With HSEsol, we obtain for AsNi2 (Fm-3m, #225) a calculated band gap of 0.00 eV.
Calculations on a neutral vacancy on the Mn sublattice (V_Mn) in MnZnZr2 (P4/mmm, #123) (32-atom cell) with BLYP yield a near-Fermi-level density of states (DOS, window half-width ≈ 0.4 eV) of 0.869 states/eV per atom.
Calculations on a neutral Sc vacancy in Sc2CoAl3 (P63/mmc) (36-atom cell, from the pure elements) with PET-OMat-S (machine-learned potential) yield a defect formation energy of 2.40 eV.
With SevenNet-l3i5 (machine-learned potential), we obtain for a Sb-on-As substitution (Sb_As) (site 2 of 3) in As4Ca2Ni3Ti (C222, #21) (1 in 12) a substitution energy E_sub of 0.58 eV.
Calculations on TaTiRu2 (P4/mmm) with RPA@r2SCAN yield a mixing enthalpy with respect to Pm-3m TiRu and Pm-3m TaRu of -35.17 meV per atom.
Calculations on GaInO2 (11-20) (R-3m, #166) (9.0 Å film) with TASK yield a conduction band minimum below the vacuum level of 3.64 eV.
Calculations on a Bi-on-Pb substitution (Bi_Pb) (site 2 of 2) in As2NaPb2Rb (P3m1, #156) (1 in 8) with PBEsol+SOC (remark: doubtful: it includes the strain energy of another functional's geometry) yield a substitution energy E_sub of 0.33 eV.
Calculations on a neutral vacancy on the Se sublattice (V_Se) (next to 2 Cd and 2 Zn) in CdSe3Zn2 (I-4m2, #119) (30-atom cell) with DFT (PBEsol) yield a calculated widest band gap in the vicinity of the Fermi level of 1.452 eV and a calculated highest occupied to lowest unoccupied eigenvalue gap of 1.452 eV.
With HSE06 hybrid DFT, we obtain for Ga2Ge2O7 (010) (P21/c, #14) (4.9 Å film) a calculated smallest valence-to-conduction band gap at the same k-point of 3.836 eV.
Calculations on the (11-20) surface of WCo (R-3m) (8.0 Å film) with r2SCAN meta-GGA yield a near-Fermi-level density of states (DOS, window half-width ≈ 0.2 eV) of 0.927 states/eV per atom, a spin polarization near the Fermi level of -19.06 % and a largest atomic spin magnetic moment of 1.685 Bohr magnetons.
With PET-OMat-S (machine-learned potential), we obtain for Sc2Se3 (P21/m) a lowest zone-center optical phonon frequency (negative if imaginary) of 57.60 1/cm.
Calculations on the (100) surface of Sr2SnS3 (C2/c) (12.6 Å film) with r2SCAN meta-GGA yield a calculated smallest valence-to-conduction band gap at the same k-point of 1.639 eV.
With r2SCAN+D3(BJ), we obtain for a 2D form of HfS2Se2Ta (C2/m, #12) (1 layer) a cleaving energy of 0.40 J/m^2.
Calculations on a 2D form of BrRhTe (C2/m, #12) (2 layers) with DFT-LDA yield an ionization potential of 5.36 eV.
With r2SCAN+rVV10, we obtain for a neutral vacancy on the Ir sublattice (V_Ir) (site 2 of 3) in Fe13Ir3 (P4/mmm, #123) (32-atom cell) a near-Fermi-level density of states (DOS, window half-width ≈ 0.4 eV) of 0.605 states/eV per atom, a spin polarization near the Fermi level of -44.59 %, a total spin magnetic moment of the cell of 77.07 Bohr magnetons and a largest atomic spin magnetic moment of 3.078 Bohr magnetons.
Calculations on S substituting for Fe in LiLa2FeO6 (R-3) (1 in 4) with DFT (PBEsol) (remark: not the ground state) yield a substitution energy E_sub of -0.27 eV.
With DFT (PBEsol), we obtain for AuClRb2 (R-3m, #166) a harmonic mean of the directional hole effective masses of 2.714 m0, a Voigt–Reuss–Hill shear modulus of 6.42 GPa, a Young's modulus (Voigt–Reuss–Hill average) of 16.63 GPa, an elastic tensor component C11 of 21.04 GPa and an elastic tensor component C12 of 7.40 GPa.
Calculations on Al substituting for Ni in NiCr2O4 (I41/amd) (1 in 4) with r2SCAN meta-GGA yield a near-Fermi-level density of states (DOS, window half-width ≈ 0.4 eV) of 0.184 states/eV per atom, a spin polarization near the Fermi level of -99.85 %, a total spin magnetic moment of the cell of 29 Bohr magnetons and a largest atomic spin magnetic moment of 2.880 Bohr magnetons.
With HSE06 hybrid DFT, we obtain for H6Rb3Rh (110) (Fm-3m, #225) (6.1 Å film) a conduction band minimum below the vacuum level of 1.12 eV.
With r2SCAN-L, we obtain for Al2AuMg8 (Immm, #71) a near-Fermi-level density of states (DOS, window half-width ≈ 0.4 eV) of 0.347 states/eV per atom.
Calculations on a Cd-on-In substitution (Cd_In) (next to 4 Ag and 8 Ti) in AgIn3Ti4 (Fmmm, #69) (1 in 12) with r2SCAN+SOC yield a near-Fermi-level density of states (DOS, window half-width ≈ 0.4 eV) of 0.963 states/eV per atom.
Calculations on CuInMg4 (C2/c, #15) with r2SCAN meta-GGA yield a closest atom–atom distance of 2.637 Å.
Calculations on Bi2Sb2SeTe5 (P2/m, #10) with r2SCAN+D3(BJ) yield a volume of 32.9 Å3/atom.
Calculations on a (001) film of SrMg6La5 (about 8 Å thick ({110} on the underlying cubic axes), with Lu for the outermost La) with r2SCAN meta-GGA yield a calculated band gap of 0.00 eV.